Calculations on tetragonal ZrTiAg [No. 129] with SevenNet-l3i5 (machine-learned potential) yield a bulk elastic modulus of 114 GPa.
With r²SCAN+D3(BJ), we obtain for a sheet of PoBiBr [P3m1] (1 layer) (remark: doubtful) an IP of 5.52 eV.
Calculations on the (110) face of tetragonal Ti$_{3}$MoGa$_{2}$ [No. 123] (4.5 Å film) with HSEsol yield a DOS within ~0.2 eV of E$_{F}$ of 0.844 states/eV per atom.
Calculations on the (001) face of florenskyite (TiFeP) (13.4 Å film) with optB88-vdW yield a DOS within ~0.2 eV of E$_{F}$ of 0.797 states/eV per atom, a spin polarization near the Fermi level of -10.04 % and a largest local spin magnetic moment μ$_{spin}$ of 1.477 μ_B.
Calculations on orthorhombic W$_{3}$RhB$_{3}$ [No. 63] with DFT-PBEsol yield a DOS within ~0.4 eV of E$_{F}$ of 0.407 states/eV per atom.
With DD-RSH-CAM, we obtain for a neutral Ga-on-Na antisite in NaGaBr4 [Pnma] (24-atom cell) a theoretical maximum bandgap in the neighbourhood of the Fermi energy of 5.715 eV and a theoretical electronic gap between occupied and empty levels of 5.715 eV.
With BEEF-vdW, we obtain for trigonal Tl$_{2}$Po [No. 143] (remark: doubtful) a ΔE$_{f}$ of -0.24 eV per atom.
With PBEsol+DMFT, we obtain for Cu2MoCl6 [R-3] a maximum long-time d-shell magnetic moment in the paramagnetic phase of 2.114 μ_B and a largest instantaneous d-shell moment m$_{inst}$ of 2.561 μ_B.
With PBEsol+DMFT, we obtain for the point defect Si$_{\mathrm{Ni}}$ in orthorhombic Zr$_{3}$NiO [No. 63] (1 in 6) a maximum long-time d-shell magnetic moment in the paramagnetic phase of 0.060 μ_B and a largest instantaneous d-shell moment m$_{inst}$ of 1.068 μ_B.
Calculations on the (010) face of monoclinic Cs$_{2}$Tl$_{3}$Cl$_{5}$ [No. 12] (9.1 Å film) with DFT-PBEsol yield a surface energy γ of 0.12 J/m².
Calculations on the point defect Vac$_{\mathrm{Li}}^{0}$ in tetragonal Li$_{2}$VF$_{6}$ [No. 136] (36-atom cell) with DFT-HSE06 (remark: doubtful: the result may owe much to the strain of another method's geometry) yield a theoretical maximum bandgap in the neighbourhood of the Fermi energy of 2.183 eV and a theoretical electronic gap between occupied and empty levels of 0.511 eV.
With DFT-HSE06, we obtain for the (010) surface of Pd4AuSn [C2/m] (7.9 Å film) a theoretical energy band gap of 0.00 eV.